Computed values

rev-vdW-DF2 run on reaction Rh(C2H4)2(acac)* → Rh(C2H4)2* + acac* on Rh(111) precovered with 10.2 O per nm², 1.57 nm² cell, acac: acetylacetonate finished: breaking Rh-O bond distance at the TS = 2.52 Å, rigid-slab imaginary frequency at the first-order saddle point, given as a positive number = 57 cm⁻¹, net QTAIM charge on the adsorbate in the transition state = 0.86 e, ZPE(TS) − ZPE(reactant state) = -0.10 eV